Calculated properties

NiTiF6 (space group R-3, No. 148) by r2SCAN+rVV10 => largest atomic moment 1.72 μB, magnetisation 0.00 T, lead of parallel spins over the best other order -3 meV per magnetic atom
Cs2In3I11 (space group C2, No. 5) by PBE => density 1.86 g/cm³, energy above competing phases 17 meV/atom, cohesive energy 2.23 eV/atom